First-principles data

| Formula | System | Functional | Remark | Nuclear quadrupole coupling constant C_Q of ¹⁷O [MHz] | Asymmetry parameter of the nuclear quadrupole interaction |
|---|---|---|---|---|---|
| amorphous InGaZnO4 of low density (4.75 g/cm³) | O atom (bonded to 1 In and 2 Ga; 3.07 Å from the defect) at interstitial H (charge +1; as a hydroxyl; nearest metals Ga at 2.4 Å, In at 2.7 Å, Ga at 3.3 Å, Zn at 3.5 Å and Ga at 3.7 Å) | r2SCAN meta-GGA | such values missed their lab check; a learned potential made the glass | 5.07 | 0.19 |